C12H11ClO4S (P-1) by r2SCAN+rVV10 -> energy separation between the two highest valence bands 0.19 eV
Y$_{3}$Mg$_{3}$RhPd$_{2}$ (P$\bar{6}$2m, No. 189) by DFT-r2SCAN -> Mg–Rh nearest-neighbor distance 2.70 angstrom, Mg–Pd nearest-neighbor distance 2.86 angstrom, Y–Rh nearest-neighbor distance 3.00 angstrom
Ba2UCu2As4 (C2/m) by r2SCAN+rVV10 -> centroid of the occupied Cu 3d PDOS (E$_{F}$ = 0) -2.70 eV, number of electrons in occupied 4s states per As atom 1.6, centroid of the occupied As 4s PDOS (E$_{F}$ = 0) -10.15 eV, number of electrons in occupied 4p states per As atom 4.1, centroid of the occupied As 4p PDOS (E$_{F}$ = 0) -2.14 eV
Y$_{5}$Sc$_{4}$Ga$_{4}$ (I4/m, No. 87) by DFT-r2SCAN -> elastic tensor component C$_{11}$ 68.6 GPa, elastic tensor component C$_{12}$ 45.4 GPa, elastic tensor component C$_{13}$ 54.8 GPa, elastic tensor component C$_{33}$ 99.2 GPa, elastic tensor component C$_{44}$ 55.7 GPa, elastic tensor component C$_{66}$ 33.5 GPa
K$_{6}$Na$_{14}$MgTl$_{18}$ (Pm$\bar{3}$, No. 200) by DFT-r2SCAN -> B/G 1.33, longitudinal wave velocity 2.53 km s⁻¹, speed of sound (transverse waves) 1.55 km s⁻¹, average speed of sound 1.71 km s⁻¹, Debye characteristic temperature 163 K, amorphous limit of the lattice thermal conductivity 0.32 W/m-K
Mn$_{2}$Ni$_{3}$As (R$\bar{3}$m, No. 166) by DFT-r2SCAN -> heat of formation -0.31 eV atom⁻¹
Na$_{3}$FeB$_{4}$O$_{9}$ (P2$_{1}$/m, No. 11) by r2SCAN+U -> VB1–VB2 splitting in the spin channel of the VBM 0.00 eV
ScTi$_{5}$Ir$_{6}$ (Immm, No. 71) by DFT-r2SCAN -> absorptive part ε$_{2}$ of the interband dielectric function averaged from 800 to 2500 nm 22
Hg2ZnS3 (P3m1) by DFT-r2SCAN -> m$_{h}$ (∥ ab) 0.55 m_0, m$_{h}$* along c 2.2 m_0
Pd$_{8}$AuAl$_{2}$ (Immm, No. 71) by DFT-r2SCAN -> number of electrons in occupied 4d states per Pd atom 9.4, centroid of the occupied Pd 4d PDOS (E$_{F}$ = 0) -2.59 eV, number of electrons in occupied 5d states per Au atom 9.7, centroid of the occupied Au 5d PDOS (E$_{F}$ = 0) -4.29 eV, number of electrons in occupied 3p states per Al atom 1.9, centroid of the occupied Al 3p PDOS (E$_{F}$ = 0) -3.73 eV
Pd$_{5}$Pt$_{4}$Ge$_{4}$ (I4/m, No. 87) by DFT-r2SCAN -> hyperbolic window width 0.00 eV, absorptive part ε$_{2}$ of the interband dielectric function averaged from 800 to 2500 nm 42
AcAlPuO$_{6}$ (P312, No. 149) by DFT-r2SCAN -> electron effective mass m* 28.00 m_0
CaZn$_{6}$Ge$_{2}$ (P4/mmm, No. 123) by DFT-r2SCAN -> DOS at E$_{F}$ 0.21 per eV per atom
HgNpSnBr6 (P312) by r2SCAN+rVV10 -> m$_{h}$ (∥ ab) 1.2 m_0, m$_{h}$* along c 1.3 m_0
Gd$_{2}$B$_{5}$ (P2$_{1}$/c, No. 14) by DFT-r2SCAN -> elastic tensor component C$_{11}$ 331 GPa, elastic tensor component C$_{12}$ 19.8 GPa, elastic tensor component C$_{13}$ 27.8 GPa, elastic tensor component C$_{22}$ 322 GPa, elastic tensor component C$_{23}$ 56.8 GPa, elastic tensor component C$_{33}$ 293 GPa
BaScCr$_{2}$O$_{8}$ (P$\bar{3}$m1, No. 164) by r2SCAN+U -> total magnetic moment per atom 0.08 Bohr magnetons per atom
Y$_{3}$Pd$_{4}$Ge$_{6}$ (P2$_{1}$/m, No. 11) by DFT-r2SCAN -> cell volume per atom 18.9 Å³ per atom
ordered Ca$_{3}$Sb$_{0.5}$As$_{1.5}$ (Cmc2$_{1}$, No. 36) by DFT-HSE06 -> calculated smallest direct band-gap energy E$_{g}$,dir 1.38 eV, calculated band gap with SOC 1.25 eV, calculated SOC-corrected minimum direct gap 1.30 eV
CaAl$_{3}$AmO$_{7}$ (P2$_{1}$, No. 4) by DFT-r2SCAN -> electron effective mass m* 22.00 m_0
C15 ZrIr$_{2}$ by DFT-r2SCAN -> elastic tensor component C$_{11}$ 405 GPa, elastic tensor component C$_{12}$ 196 GPa, elastic tensor component C$_{44}$ 156 GPa
Mg$_{6}$RhSb$_{2}$ (P$\bar{6}$2m, No. 189) by DFT-r2SCAN -> reflectivity (450 nm) 40 %, reflectivity (550 nm) 47 %, reflectivity (633 nm) 50 %, reflectivity (650 nm) 50 %
Ba2CuMn(P2O7)2 (P1) by r2SCAN+U -> elastic tensor component C$_{24}$ 2.7 GPa, elastic tensor component C$_{25}$ 11.4 GPa, elastic tensor component C$_{26}$ 0.3 GPa, elastic tensor component C$_{34}$ -0.4 GPa, elastic tensor component C$_{35}$ -5.5 GPa, elastic tensor component C$_{36}$ 5.1 GPa
Pr3CCl5 (C2/c) by r2SCAN+rVV10 -> avg. Bader vol. (Pr) 20.6 Å^3, avg. Bader vol. (C) 21.9 Å^3, avg. Bader vol. (Cl) 30.3 Å^3
Ti$_{2}$NbIn$_{2}$ (C2/m, No. 12) by r2SCAN+SOC -> anisotropy constant K 0.12 MJ/m³, magnetic anisotropy ΔE 0.035 meV per magnetic atom